| Formula | Case | Functional | Remark | Result |
|---|---|---|---|---|
| α-cristobalite SiO₂(101) with a single-silanol surface concentration of 4.9 × 10¹⁴ cm⁻² | reaction O-BH2* + NH3 → O-BH(NH2)* + H2 (co-reactant's ligand exchange; following O-H* + BH3 → O-BH2* + H2; the grafted B is bonded to one O of the surface), 1.63 nm² cell | transition-state theory on HSE06-D3(BJ)//r2SCAN+rVV10 with a CCSD(T) cluster correction | r2SCAN+rVV10 missed its lab check on barriers | log10 of the rate of crossing the barrier in s⁻¹ (from the gas at 1 Torr, per free site, 300 °C) -0.4; log10 of the rate of crossing the barrier in s⁻¹ (from the gas at 1 Torr, per free site, 400 °C) -0.3; log10 of the rate constant of crossing the barrier in s⁻¹ (from the adsorbed state, 100 °C) -3.9; log10 of the rate constant of crossing the barrier in s⁻¹ (from the adsorbed state, 200 °C) -0.5; log10 of the rate constant of crossing the barrier in s⁻¹ (from the adsorbed state, 300 °C) 1.7; log10 of the rate constant of crossing the barrier in s⁻¹ (from the adsorbed state, 400 °C) 3.3 |
| Cl-covered Ge(110) | reaction AsH3(g) + Cl* → AsH2* + HCl(g) (exchange with a surface group; the two bonds swap partners) at a surface Ge atom, 1.36 nm² cell | transition-state theory on rev-vdW-DF2//r2SCAN+rVV10 | not checked against measurements; includes the strain of a crowded layer | log10 of the rate of crossing the barrier in s⁻¹ (from the gas at 1 Torr, per free site, 300 °C) -13.3; log10 of the rate of crossing the barrier in s⁻¹ (from the gas at 1 Torr, per free site, 400 °C) -11.0; log10 of the rate of crossing the barrier in s⁻¹ (from the gas at 1 Torr, per free site, 500 °C) -9.3; log10 of the rate constant of crossing the barrier in s⁻¹ (from the adsorbed state, 300 °C) -6.1; log10 of the rate constant of crossing the barrier in s⁻¹ (from the adsorbed state, 400 °C) -3.6; log10 of the rate constant of crossing the barrier in s⁻¹ (from the adsorbed state, 500 °C) -1.8 |
| dimerized silicon (100)-(2×1) with one Si–H bond per dimer atom | reaction Si-H* + AlMeCl2 → Si-AlCl2* + CH4 (ligand exchange on a hydrogen-ended surface), 1.18 nm² cell | transition-state theory on RPBE//r2SCAN+rVV10 | not checked against measurements | log10 of the rate of crossing the barrier in s⁻¹ (from the gas at 1 Torr, per free site, 100 °C) -19.4; log10 of the rate of crossing the barrier in s⁻¹ (from the gas at 1 Torr, per free site, 200 °C) -15.1; log10 of the rate of crossing the barrier in s⁻¹ (from the gas at 1 Torr, per free site, 300 °C) -12.2; log10 of the rate of crossing the barrier in s⁻¹ (from the gas at 1 Torr, per free site, 400 °C) -10.2 |